Simulation summary

## Zn$_{2}$GaO$_{2}$N (space group #36)
AMSET without the carriers' screening of phonons (r2SCAN's bands fitted to HSE06's, with spin-orbit coupling) results
hole mobility at 300 K (AMSET): 19 cm² V⁻¹ s⁻¹
maximum p-type power factor at 300 K from AMSET: 5.7 μW/(cm K²)
Seebeck coefficient calculated with AMSET at 300 K and a hole concentration of 10¹⁹ cm⁻³: 391 μV K⁻¹
second-best-axis μ$_{p}$ at 300 K computed with AMSET: 21 cm² V⁻¹ s⁻¹
polar optical phonon scattering rate of holes in the pure crystal at 300 K: 43.7 per ps
ratio of POP to total scattering rate for holes in the pristine crystal at T = 300 K: 79 %

## TlCuHfS$_{3}$ (space group #63)
Meep, on r2SCAN with the gap of HSE06 results
193 nm extinction ratio as a wire-grid polarizer: 29.3 dB
WGP transmittance at 193 nm: 27 %

## TbScTe (space group #129), (001) face
r2SCAN+rVV10 results
vacuum work function: 2.8 eV

## Mg4GeSi (space group R-3m)
phonons at Γ and the response to a field (r2SCAN+rVV10) results
low-frequency dielectric constant used as input to AMSET: 19.4
effective polar phonon energy: 38 meV

## Cu2SiS3 (space group Cmc21), temperature: 300, grain: 30
r2SCAN+rVV10 results
lattice thermal conductivity along the c axis at 300 K (BTE, r2SCAN): 6.93 W/(m·K)
experimental value: thermal conductivity = 2.3 W/(m K) (high-temperature allotrope, polycrystal, 298 K)

## InGa3O6 (space group Cm)
r2SCAN with the gap of HSE06, with independent particles results
extinction coefficient κ of the film at a wavelength of 193 nm: 0.33
film n at 193 nm: 2.10

## Sc$_{2}$GeTe$_{4}$ (space group #12), temperature: 300
Boltzmann equation in the hybrid HSE06 results
mean phonon thermal conductivity at 300 K from Boltzmann transport with the HSE06 hybrid functional: 1.13 W/(m·K)
lowest principal lattice thermal conductivity κ$_{lat}$ at T = 300 K with the HSE06 hybrid functional: 0.82 W/(m·K)
HSE06 anisotropy ratio (max/min) of the lattice thermal conductivity at 300 K: 1.85
mean phonon Γ/ω (HSE06, 300 K): 6.0 %
wave-like tunneling fraction of κ$_{L}$ at 300 K from the Boltzmann transport equation with HSE06: 17.47 %

## MnCuSb$_{2}$ (space group #164)
r2SCAN, for the best-conducting or the mean polarisation results
energy of the lowest-lying plasmon mode for the most conducting or the mean polarization: 15.76 eV

## Mg$_{2}$TeSe (space group #160)
r2SCAN+rVV10 results
density: 3.58 g/cm^3
energy relative to competing phases: 38 meV per atom
cohesive energy per atom: 3.42 eV atom⁻¹

## LaYO$_{2}$(O$_{2}$) (space group #8)
HSE06 hybrid DFT results
κ$_{lat}$ (a axis, 300 K, HSE06 BTE): 8.09 W/(m·K)
HSE06 phonon thermal conductivity in the b direction at 300 K from Boltzmann transport theory: 7.88 W/(m·K)
lattice thermal conductivity along the c axis at 300 K (BTE, HSE06): 6.03 W/(m·K)
thermal-conductivity-weighted median phonon mean free path at 300 K from HSE06 BTE calculations: 27.7 nm
orientation-averaged phonon thermal conductivity at 300 K excluding phonon-isotope scattering (BTE with the HSE06 hybrid functional): 7.38 W/(m·K)
four-phonon scattering fraction for heat-carrying phonons at 300 K (BTE, HSE06): 5.4 %

## Sc$_{4}$SbTe$_{4}$ (space group #12)
r2SCAN+rVV10 results
avg. imaginary dielectric constant from band-to-band transitions (800–2500 nm): 4.2
average 700–1350 nm optical absorption per particle volume for a small spherical nanoparticle in water: 3.8 μm² per μm³
average 400–700 nm optical absorption per particle volume for a small spherical nanoparticle in water: 12.0 μm² per μm³

## Bi3AsS3 (space group P21/m)
the Bethe-Salpeter equation for an X-ray absorption spectrum (on r2SCAN's bands) results
remark: at one of S's 3 sites
Bethe–Salpeter S 1s photoabsorption cross section at the lowest-energy peak: 0.36 Mb

## SrCu$_{5}$P$_{3}$ (space group #63)
r2SCAN meta-GGA results
formation energy from the elements: -0.4 eV atom⁻¹

## GaCrTeO$_{6}$ (space group #102), temperature: 300, mass of: Cr, mass: 103.0
Boltzmann equation in r2SCAN+U, with Cr's mass set to 103 results
remark: without scattering by spins
κ$_{lat}$,b(300 K) from r²SCAN+U BTE calculations with the mass of one atomic species changed: 27.94 W/(m·K)
phonon thermal conductivity in the c direction at 300 K from the BTE with r2SCAN+U force constants and an artificial mass for one element: 36.65 W/(m·K)

## Sn$_{2}$P$_{2}$Se$_{6}$ (space group #14), temperature: 600, bands: hse06, carriers: electrons, doping: 19
strained cells' levels (r2SCAN, without spin-orbit coupling) results
electron deformation potential: 0.8 eV

## La3PTe2 (space group C2/m)
r2SCAN meta-GGA results
smallest principal plasma frequency ħω_p: 2.66 eV
middle principal plasma frequency normalised by the highest: 0.98
solar absorptance of a flat surface: 62 %
light transmittance τ$_{v}$ of a layer of thickness 10 nm under daylight illumination: 71 %
−ε′/ε″ (633 nm): 0.00
power reflection coefficient at 633 nm: 15 %